Calculated properties

At the r2SCAN+rVV10 level, MgH2 (P-3m1) (temperature: 300) shows a vdW-corrected r2SCAN phonon thermal conductivity κph in the direction of best heat conduction at 300 K of 36.8 W/m·K, a direction-averaged phonon thermal conductivity of the isotopically pure crystal at 300 K from the Boltzmann transport equation with r2SCAN of 27.24 W/m·K, a τ_4ph⁻¹/τ_tot⁻¹ for heat-carrying modes (r2SCAN-BTE, T = 300 K) of 8.0 %, a κ-weighted median phonon MFP (r2SCAN, BTE, 300 K) of 37.8 nm, a lattice contribution to the thermal conductivity along a at 300 K (Boltzmann transport, r2SCAN functional) of 36.78 W/m·K and a κ_lat,b (300 K, BTE, r2SCAN) of 36.78 W/m·K.